Calculated properties

LaTaON2 (Fmmm) by r2SCAN+rVV10 => E_f -2.27 eV atom⁻¹
ErAsSe (Pnma, no. 62) by r2SCAN => E_f -1.64 eV atom⁻¹
TlAlSiO₄ (P2₁/c, no. 14) by r2SCAN+rVV10 => net magnetization 0.00 Bohr magnetons per atom
MnPd₅ (Cmmm, no. 65) by r2SCAN (remark: the magnetic order is undecided) => maximum local magnetic moment 4.18 μB, saturation magnetisation μ_0M_s 0.72 T, absolute DOS spin polarization at E_F 27 %, FM stabilisation energy against the most favourable competing order 3.3 meV per magnetic atom